First-principles data

PBEsol on HSE06 geometries gives Cu on Al's site in α-Al2O3 in R-3c (charge 0, spin 1, about C3 symmetry, nucleus: Al with 6 O at 1.86 to 1.97 Å, 2.79 Å from the atom with the most spin, mean of 3 alike) a ²⁷Al quadrupolar coupling constant of 1.45 MHz and a Voronoi atomic spin population ρ of -0.002 electrons.